DFT results

orthorhombic Au₃Ca₃Zn₈ (Immm) by r²SCAN → width of hyperbolic range 0.00 eV, mean interband ε2 from 800 to 2500 nm 47
La2Mg5Zn12 (R-3m) by r²SCAN → width of hyperbolic range 0.00 eV, mean interband ε2 from 800 to 2500 nm 61
orthorhombic In₃Mg₂Zn₂ (Cmmm) by r²SCAN → width of hyperbolic range 0.00 eV, mean interband ε2 from 800 to 2500 nm 71
rhombohedral Ga₂InLa₄ (R3̄m) by r²SCAN → width of hyperbolic range 0.00 eV, mean interband ε2 from 800 to 2500 nm 40
orthorhombic AuOZr₂ (Cmcm) by r²SCAN → width of hyperbolic range 0.00 eV, mean interband ε2 from 800 to 2500 nm 36
Y2PtCu3Al4 (P-4m2) by r²SCAN → width of hyperbolic range 0.00 eV, mean interband ε2 from 800 to 2500 nm 35
Ca3Pd8Au (R3m) by r²SCAN → width of hyperbolic range 0.00 eV, mean interband ε2 from 800 to 2500 nm 42
PdCuAs (I4mm) by r²SCAN → width of hyperbolic range 0.00 eV, mean interband ε2 from 800 to 2500 nm 21
hexagonal AgAu₂In₃Y₃ (P6̄2m) by r²SCAN → width of hyperbolic range 0.20 eV, mean interband ε2 from 800 to 2500 nm 32
tetragonal Cu₂InSm₂ (P4/mbm) by r²SCAN → width of hyperbolic range 0.00 eV, mean interband ε2 from 800 to 2500 nm 34
Nb3WMo2 (Imma) by r²SCAN → width of hyperbolic range 0.00 eV, mean interband ε2 from 800 to 2500 nm 31
rhombohedral LaY₂Zr (R3m) by r²SCAN → width of hyperbolic range 0.00 eV, mean interband ε2 from 800 to 2500 nm 43